Computed values

## indium aluminum arsenide In2AlAs3 (space group P3m1, #156), keeping the In2AlSb3 lattice
DFT (PBEsol) results
remark: doubtful
Hill-averaged shear modulus GH: 21.03 GPa
Young's modulus E in the Hill approximation: 45.23 GPa
C11: 45.47 GPa
C12: 6.98 GPa
C13: -0.06 GPa
C33: 55.03 GPa

## MgCdSe2 (space group R-3m), on the lattice of MgZnSe2
PET-MAD-S 1.6 (machine-learned potential) results
Hill-averaged shear modulus GH: 46.91 GPa
Young's modulus E in the Hill approximation: 121.5 GPa
C11: 159.6 GPa
C12: 61.47 GPa
C13: 73.75 GPa
C33: 150.8 GPa

## platinum antimonide PtSb (space group P63/mmc, #194), keeping the PtBi lattice
MACE-MPA-0 (machine-learned potential) results
Hill-averaged shear modulus GH: 25.42 GPa
Young's modulus E in the Hill approximation: 68.60 GPa
C11: 105.2 GPa
C12: 57.86 GPa
C13: 46.14 GPa
C33: 185.9 GPa

## yttrium scandium gallium nitride YScGaN3 (space group P3m1, #156)
PET-OMat-S (machine-learned potential) results
Hill-averaged shear modulus GH: 53.66 GPa
Young's modulus E in the Hill approximation: 146.0 GPa
C11: 311.5 GPa
C12: 134.0 GPa
C13: 83.33 GPa
C33: 343.4 GPa